First-principles data

According to r2SCAN, ordered Ni3Ge0.25Si0.75 (P4/mmm, tetragonal) has an interband imaginary permittivity ε″ at 0.5 eV of 20, an interband imaginary permittivity ε″ at 0.75 eV of 34, an interband imaginary permittivity ε″ at 1 eV of 61, an interband imaginary permittivity ε″ at 1.25 eV of 83, an interband imaginary permittivity ε″ at 1.5 eV of 55 and an interband imaginary permittivity ε″ at 2 eV of 29.

According to r2SCAN, N5Ti6 (C2/m, monoclinic) has an interband imaginary permittivity ε″ at 0.5 eV of 78, an interband imaginary permittivity ε″ at 0.75 eV of 60, an interband imaginary permittivity ε″ at 1 eV of 55, an interband imaginary permittivity ε″ at 1.25 eV of 52, an interband imaginary permittivity ε″ at 1.5 eV of 38 and an interband imaginary permittivity ε″ at 2 eV of 19.

According to r2SCAN, Ca2Ni6P3 (P-62m) has an interband imaginary permittivity ε″ at 0.5 eV of 58, an interband imaginary permittivity ε″ at 0.75 eV of 39, an interband imaginary permittivity ε″ at 1 eV of 38, an interband imaginary permittivity ε″ at 1.25 eV of 32, an interband imaginary permittivity ε″ at 1.5 eV of 29 and an interband imaginary permittivity ε″ at 2 eV of 19.

According to r2SCAN, Ag2AuSc (Pmmn, orthorhombic) has an interband imaginary permittivity ε″ at 0.5 eV of 73, an interband imaginary permittivity ε″ at 0.75 eV of 32, an interband imaginary permittivity ε″ at 1 eV of 25, an interband imaginary permittivity ε″ at 1.25 eV of 23, an interband imaginary permittivity ε″ at 1.5 eV of 18 and an interband imaginary permittivity ε″ at 2 eV of 17.

According to r2SCAN, AlCaMg6 (Amm2, orthorhombic) has an interband imaginary permittivity ε″ at 0.5 eV of 178, an interband imaginary permittivity ε″ at 0.75 eV of 106, an interband imaginary permittivity ε″ at 1 eV of 59, an interband imaginary permittivity ε″ at 1.25 eV of 42, an interband imaginary permittivity ε″ at 1.5 eV of 24 and an interband imaginary permittivity ε″ at 2 eV of 11.

At the r2SCAN level, Fe5Mo (F-43m, cubic) shows an interband imaginary permittivity ε″ at 0.5 eV of 76, an interband imaginary permittivity ε″ at 0.75 eV of 61, an interband imaginary permittivity ε″ at 1 eV of 38, an interband imaginary permittivity ε″ at 1.25 eV of 28, an interband imaginary permittivity ε″ at 1.5 eV of 37 and an interband imaginary permittivity ε″ at 2 eV of 30.

According to r2SCAN+rVV10, HgO2Rb6 (P-31m, trigonal) has an interband imaginary permittivity ε″ at 0.5 eV of 25, an interband imaginary permittivity ε″ at 0.75 eV of 8.6, an interband imaginary permittivity ε″ at 1 eV of 2.3, an interband imaginary permittivity ε″ at 1.25 eV of 1.1, an interband imaginary permittivity ε″ at 1.5 eV of 2.4 and an interband imaginary permittivity ε″ at 2 eV of 2.1.

At the r2SCAN level, Al3IrRh2Zr3 (P-62m, hexagonal) shows an interband imaginary permittivity ε″ at 3 eV of 17 and an interband imaginary permittivity ε″ at 5 eV of 9.3.

According to r2SCAN, La2RuZn (Amm2, orthorhombic) has an interband imaginary permittivity ε″ at 0.5 eV of 58, an interband imaginary permittivity ε″ at 0.75 eV of 47, an interband imaginary permittivity ε″ at 1 eV of 33, an interband imaginary permittivity ε″ at 1.25 eV of 30, an interband imaginary permittivity ε″ at 1.5 eV of 30 and an interband imaginary permittivity ε″ at 2 eV of 21.

At the r2SCAN level, TiFeCuAl (F-43m) shows an interband imaginary permittivity ε″ at 3 eV of 16 and an interband imaginary permittivity ε″ at 5 eV of 8.5.

At the r2SCAN+rVV10 level, AsSbSe2Sn4 (P2/m, monoclinic) shows an interband imaginary permittivity ε″ at 3 eV of 18 and an interband imaginary permittivity ε″ at 5 eV of 3.3.

According to r2SCAN, YGa4Al (Pmma) has an interband imaginary permittivity ε″ at 0.5 eV of 119, an interband imaginary permittivity ε″ at 0.75 eV of 89, an interband imaginary permittivity ε″ at 1 eV of 89, an interband imaginary permittivity ε″ at 1.25 eV of 81, an interband imaginary permittivity ε″ at 1.5 eV of 55 and an interband imaginary permittivity ε″ at 2 eV of 37.

At the r2SCAN level, Y5Pd2As (I4/mcm) shows an interband imaginary permittivity ε″ at 0.5 eV of 58, an interband imaginary permittivity ε″ at 0.75 eV of 45, an interband imaginary permittivity ε″ at 1 eV of 38, an interband imaginary permittivity ε″ at 1.25 eV of 31, an interband imaginary permittivity ε″ at 1.5 eV of 23 and an interband imaginary permittivity ε″ at 2 eV of 13.

According to r2SCAN+rVV10, BiS2Ti (P3m1, trigonal) has an interband imaginary permittivity ε″ at 3 eV of 8.8 and an interband imaginary permittivity ε″ at 5 eV of 7.6.

According to r2SCAN+rVV10, Y2SbS (R-3m) has an interband imaginary permittivity ε″ at 3 eV of 9.7 and an interband imaginary permittivity ε″ at 5 eV of 7.2.

At the r2SCAN level, Ca4Cu2Ga3 (C2/m, monoclinic) shows an interband imaginary permittivity ε″ at 3 eV of 6.4 and an interband imaginary permittivity ε″ at 5 eV of 5.2.

At the r2SCAN level, AlMoZr (Imma, orthorhombic) shows an interband imaginary permittivity ε″ at 0.5 eV of 58, an interband imaginary permittivity ε″ at 0.75 eV of 45, an interband imaginary permittivity ε″ at 1 eV of 47, an interband imaginary permittivity ε″ at 1.25 eV of 42, an interband imaginary permittivity ε″ at 1.5 eV of 34 and an interband imaginary permittivity ε″ at 2 eV of 23.

At the r2SCAN level, AlRu2Y6 (Immm, orthorhombic) shows an interband imaginary permittivity ε″ at 3 eV of 12 and an interband imaginary permittivity ε″ at 5 eV of 6.0.

At the r2SCAN level, Pd2SnY (Fm-3m, cubic) shows an interband imaginary permittivity ε″ at 3 eV of 8.2 and an interband imaginary permittivity ε″ at 5 eV of 10.

According to r2SCAN, Au4LaZn9 (I4/mcm, tetragonal) has an interband imaginary permittivity ε″ at 0.5 eV of 119, an interband imaginary permittivity ε″ at 0.75 eV of 62, an interband imaginary permittivity ε″ at 1 eV of 37, an interband imaginary permittivity ε″ at 1.25 eV of 34, an interband imaginary permittivity ε″ at 1.5 eV of 31 and an interband imaginary permittivity ε″ at 2 eV of 23.

According to r2SCAN+rVV10, Ag3Br6Cl2Pd (C2/m, monoclinic) has an interband imaginary permittivity ε″ at 0.5 eV of 15, an interband imaginary permittivity ε″ at 0.75 eV of 12, an interband imaginary permittivity ε″ at 1 eV of 13, an interband imaginary permittivity ε″ at 1.25 eV of 11, an interband imaginary permittivity ε″ at 1.5 eV of 6.3 and an interband imaginary permittivity ε″ at 2 eV of 4.7.

According to r2SCAN, ScZn5Zr2 (I4/mmm, tetragonal) has an interband imaginary permittivity ε″ at 3 eV of 17 and an interband imaginary permittivity ε″ at 5 eV of 8.7.

According to r2SCAN+rVV10, BrHg2In (Cmcm, orthorhombic) has an interband imaginary permittivity ε″ at 3 eV of 17 and an interband imaginary permittivity ε″ at 5 eV of 4.3.

At the r2SCAN+rVV10 level, BiTeTh (P4/nmm, tetragonal) shows an interband imaginary permittivity ε″ at 0.5 eV of 10, an interband imaginary permittivity ε″ at 0.75 eV of 9.8, an interband imaginary permittivity ε″ at 1 eV of 8.9, an interband imaginary permittivity ε″ at 1.25 eV of 7.3, an interband imaginary permittivity ε″ at 1.5 eV of 6.4 and an interband imaginary permittivity ε″ at 2 eV of 7.4.

At the r2SCAN level, ScHf4Ru5 (P4/mmm) shows an interband imaginary permittivity ε″ at 3 eV of 17 and an interband imaginary permittivity ε″ at 5 eV of 14.

According to r2SCAN+rVV10, C (carbon) (R-3m, rhombohedral) has an interband imaginary permittivity ε″ at 3 eV of 5.1 and an interband imaginary permittivity ε″ at 5 eV of 3.5.

At the r2SCAN level, BNiPd (P2_1/m, monoclinic) shows an interband imaginary permittivity ε″ at 0.5 eV of 49, an interband imaginary permittivity ε″ at 0.75 eV of 34, an interband imaginary permittivity ε″ at 1 eV of 33, an interband imaginary permittivity ε″ at 1.25 eV of 26, an interband imaginary permittivity ε″ at 1.5 eV of 23 and an interband imaginary permittivity ε″ at 2 eV of 19.

At the r2SCAN level, FeIr2Ni (I4/mmm, tetragonal) shows an interband imaginary permittivity ε″ at 0.5 eV of 151, an interband imaginary permittivity ε″ at 0.75 eV of 110, an interband imaginary permittivity ε″ at 1 eV of 93, an interband imaginary permittivity ε″ at 1.25 eV of 64, an interband imaginary permittivity ε″ at 1.5 eV of 51 and an interband imaginary permittivity ε″ at 2 eV of 39.

According to r2SCAN, Ru3V4W (Pmmm, orthorhombic) has an interband imaginary permittivity ε″ at 0.5 eV of 69, an interband imaginary permittivity ε″ at 0.75 eV of 56, an interband imaginary permittivity ε″ at 1 eV of 48, an interband imaginary permittivity ε″ at 1.25 eV of 43, an interband imaginary permittivity ε″ at 1.5 eV of 43 and an interband imaginary permittivity ε″ at 2 eV of 36.

At the r2SCAN level, PtCuAl3 (P21/m) shows an interband imaginary permittivity ε″ at 3 eV of 14 and an interband imaginary permittivity ε″ at 5 eV of 6.9.

At the r2SCAN level, AlCoIrV (F-43m, cubic) shows an interband imaginary permittivity ε″ at 0.5 eV of 23, an interband imaginary permittivity ε″ at 0.75 eV of 22, an interband imaginary permittivity ε″ at 1 eV of 32, an interband imaginary permittivity ε″ at 1.25 eV of 25, an interband imaginary permittivity ε″ at 1.5 eV of 10 and an interband imaginary permittivity ε″ at 2 eV of 14.

According to r2SCAN, CuFe4Pt5 (P4/mmm, tetragonal) has an interband imaginary permittivity ε″ at 0.5 eV of 31, an interband imaginary permittivity ε″ at 0.75 eV of 23, an interband imaginary permittivity ε″ at 1 eV of 19, an interband imaginary permittivity ε″ at 1.25 eV of 22, an interband imaginary permittivity ε″ at 1.5 eV of 26 and an interband imaginary permittivity ε″ at 2 eV of 27.